We ran r2SCAN on La3Si3Sb [C2/m, No. 12] and found that its net spin moment is 0.00 μB/atom.

When HfZr4C4 [C2/c, No. 15] is calculated with r2SCAN, the net spin moment is 0.00 μB/atom.

When Sr3Cd2Pb2 [Immm] is calculated with r2SCAN, the net spin moment is 0.00 μB/atom.

When CuHgPo2 [R-3m, No. 166] is calculated with r2SCAN+rVV10, the net spin moment is 0.00 μB/atom.

When ZrMnFe [Amm2, No. 38] is calculated with r2SCAN, the net spin moment is 0.97 μB/atom.

When Ca3Mo2O7 [Cc, No. 9] is calculated with r2SCAN+U, the net spin moment is 0.00 μB/atom.

We ran r2SCAN on Zr5Al2C3 [R-3m, No. 166] and found that its net spin moment is 0.00 μB/atom.

We ran r2SCAN on AgHg2GaS4 [I-4, No. 82] and found that its net spin moment is 0.00 μB/atom.

We ran r2SCAN+rVV10 on Ni3TiTe5 [P21/m, No. 11] (remark: the magnetic order is undecided) and found that its net spin moment is 0.04 μB/atom.

When MgAl2Se4 [Pnma, No. 62] is calculated with r2SCAN, the net spin moment is 0.00 μB/atom.

When SrCuScF6 [P321, No. 150] is calculated with r2SCAN, the net spin moment is 0.00 μB/atom.

We ran r2SCAN+U on La5Ni3Fe3O18 [Cm] and found that its net spin moment is 0.52 μB/atom.